Computed values

formula & symmetry & method & remark & energy of mixing from Sn and Pb in the Fd-3m structure [meV/atom] \\
\hline
SnPb$_3$ & P-4m2, tetragonal & PBEsol+D3(BJ) & doubtful: it includes the strain energy of another functional's geometry & 17.32 \\